First-principles data

O vacancy in the vicinity of the a-InGa3Zn2O8/a-Al2O3 interface, 6.7 Å into the amorphous InGa3Zn2O8 from interface 2, total charge +1, reaction: H in the O vacancy → the vacancy + H on a nearby anion; r2SCAN meta-GGA (remark: one path at one site in one model; an end point may not be fully relaxed; more than one step, with one saddle converged; the path dips below its end; the products have a lower arrangement; not checked against measurements); backward barrier: 1.54 eV
a-Ta2O5 with 4.7 OH/nm², reaction O-Hf(C5H5)(NMe2)2* + H2O → O-Hf(C5H5)(NMe2)(OH)* + HNMe2 (co-reactant's ligand exchange; following O-H* + HfCp(NMe2)3 → O-Hf(C5H5)(NMe2)2* + HNMe2; the grafted Hf is bonded to one O of the surface), 1.27 nm² surface cell; RPBE//r2SCAN+rVV10 (remark: r2SCAN+rVV10 missed its lab check on barriers; a higher saddle may lie on the way; a lower path may exist; one patch of a glass that a learned potential made; other bonds change too; the barrier may be largely the molecule's release from another site); ΔE‡_rev (adsorbed products): 0.46 eV; overall activation energy, largest rise from any state to a later one, with desorption included: 0.55 eV
V_O defect in the interface region of Si4O5N2 on Si(001), 0.3 Å into the amorphous Si4O5N2 from interface 1, total charge 0, reaction: Si-Si + HF → Si-F + H-Si; r2SCAN meta-GGA (remark: one path at one site in one model; not checked against measurements); backward barrier: 2.69 eV
otherwise H-saturated Si(001)(2×1) containing rebonded SB steps, reaction GeH3SiH3(g) → GeH3* + SiH3* (dissociative adsorption) at two neighbouring rebonded atoms at a step's foot (bare Si and bare Si), 4.73 nm² surface cell; rev-vdW-DF2//r2SCAN+rVV10 (remark: r2SCAN+rVV10 missed its lab check on barriers; other bonds change too; the product isn't quite the equation's); reverse activation barrier E_a(rev): 1.10 eV
bare Ge(100), with buckled dimers (p(2×2)), etch step (*Ge)2(*GeCl)GeCl → (*Ge)2GeCl2 + *Ge (Cl moving from its neighbour; once the site has reacted with 1 Cl2), 1.28 nm² cell; rev-vdW-DF2//r2SCAN+rVV10 (remark: r2SCAN+rVV10 missed its lab check on barriers; other bonds change too; the product isn't quite the equation's); barrier height for the reverse reaction: 0.99 eV
normal Zn-O bond near the interface of a-HfO2 on a-InGa3Zn2O8, 0.3 Å into the amorphous HfO2 from interface 1, total charge 0, reaction: Zn-O + H2 → Zn-H + H-O; HSE06 hybrid DFT (remark: one path at one site in one model; the bonds that change differ from those named; an end point may not be fully relaxed; may include a change elsewhere in the stack; the end differs between HSE06 and r2SCAN; not checked against measurements); backward barrier: 0.47 eV; energy of reaction (final minus initial state): -0.41 eV
fluorinated α-Al2O3(1-102), with 8.2 terminal F and 8.2 bridging F per nm², etch step *AlF3 + HCl(g) → *AlF3-Cl + H (on 1 O) (HCl splitting its H-Cl bond), 1.22 nm² surface cell; HSE06-D3(BJ)//r2SCAN+rVV10 (remark: not checked against measurements; a higher saddle may lie on the way; a lower path may exist; a surface atom is also pulled from its site; other bonds change too; the product isn't quite the equation's; the saddle covers only a later part of the step; the saddle covers only part of the step; the surface is metastable, as it has a lower form); backward barrier: 3.12 eV
α-cristobalite SiO2(101) surface with 4.9 single silanols/nm², etch step (*O)2Si(OH)2 + H2O(g) + NH3(g) → (*O)Si(OH)3 + *OH + NH3(g) (H2O breaking the Si-O back bond, with NH3 as the proton's relay; once the site has reacted with 1 H2O), 1.63 nm² surface cell; HSE06-D3(BJ)//r2SCAN+rVV10 with a ωB97M-V cluster correction (remark: r2SCAN+rVV10 missed its lab check on barriers; a higher saddle may lie on the way; the saddle covers only a later part of the step; the saddle covers only part of the step); ΔE‡_rev (adsorbed products → TS): 0.50 eV
otherwise hydrogen-covered silicon (001)-(2×1) surface, reaction Si2H6(g) → SiH3* + SiH3* (dissociative adsorption; SiH3 goes to the Si atom and SiH3 to the Sn atom) at the two atoms of one dimer (bare Si and bare Sn), 2.36 nm² surface cell; RPBE//r2SCAN+rVV10 (remark: r2SCAN+rVV10 missed its lab check on barriers; one fragment hasn't reached its own site; other bonds change too); reverse activation barrier E_a(rev): 0.31 eV
missing O atom near the interface of amorphous SiO2 with amorphous InGaZnO4, atomistic model 2, 3.4 Å into the amorphous InGaZnO4 from interface 2, total charge +2, reaction: H in the O vacancy + H on a nearby anion → the vacancy + H2; HSE06 hybrid DFT (remark: one path at one site in one model; the end is hardly a minimum; more than one step, with one saddle converged; the products have a lower arrangement; not checked against measurements); backward barrier: 0.01 eV
SrTiO3(001) (tetragonal phase, SrO termination, no adsorbates), etch step *OH + *OH → *O + H2O(g) (H2O forming from OH and a neighbouring OH; once the site has reacted with 2 HCl), 1.21 nm² surface cell; rev-vdW-DF2//r2SCAN+rVV10 (remark: not checked against measurements; a higher saddle may lie on the way; the initial surface may have a lower form; the product is barely a minimum; the saddle covers only a later part of the step; the saddle covers only part of the step); barrier for the reverse step, starting from the adsorbed products: 0.01 eV
amorphous Si2N2O with NH2, OH and NH surface densities of 1.7, 3.4 and 3.4 nm⁻², respectively, etch step (*NH)2(*O)Si(OH) + HF(g) → (*NH)2SiF(OH) + *OH (HF breaking the Si-O back bond, with a neighbouring group of the surface as the proton's relay), attack on the 1.66 Å bond of the Si with pre-reaction bonds to O (1.62, 1.66 Å) and N (1.70, 1.73 Å), in a cell of 1.18 nm²; r2SCAN+rVV10 (remark: this method missed its lab check on barriers; a higher saddle may lie on the way; its edge-sharing tetrahedra may be unusually reactive; one patch of a glass that a learned potential made; one site of one small amorphous model; the saddle covers only a later part of the step; the saddle covers only part of the step; the surface is metastable, as it has a lower form); backward barrier: 2.25 eV
(110) surface of molybdenum carrying 3.6 F per nm² on the terrace, etch step *MoOF2 + *F → MoOF3(g) (the Mo is an adatom, and takes F from the terrace), 1.12 nm² surface cell; rev-vdW-DF2//r2SCAN+rVV10 (remark: not checked against measurements; a structure isn't fully relaxed); barrier for the reverse step, starting from the adsorbed products: 0.11 eV
(0001)-oriented AlN whose top aluminum layer is 75% NH2-capped and 25% NH3-capped, etch step *Al + *NH2 + HCl(g) → *Al-Cl + NH3(g) (HCl turning NH2 into NH3), 1.00 nm² surface cell; r2SCAN+rVV10 (remark: not checked against measurements; a higher saddle may lie on the way; a lower path may exist; the polar slab has an unscreened field; the saddle covers only a later part of the step; the saddle covers only part of the step; the saddle may be that of another motion); ΔE‡_rev (adsorbed products → TS): 1.38 eV
Si dangling bond back-bonded to three C atoms near the SiO2/4H-SiC(11-20) interface, 0.8 Å into the 4H-SiC from interface 1, total charge 0, reaction: Si• + H2 → Si-H + H; RPBE (remark: one path at one site in one model; the end is hardly a minimum; the same calculation in HSE06 missed its lab check); backward barrier: 0.00 eV; energy of reaction (final minus initial state): 0.77 eV
near-interface Ga dangling bond backed by three N, SiO2 on the polar faces of GaN, 0.7 Å into the GaN from interface 1, the Ga face, (0001), of GaN against SiO2, total charge 0, reaction: Ga• + H2 → Ga-H + H; r2SCAN+rVV10 (remark: one path at one site in one model; the released atom ends up bonded, not free; not checked against measurements); backward barrier: 0.62 eV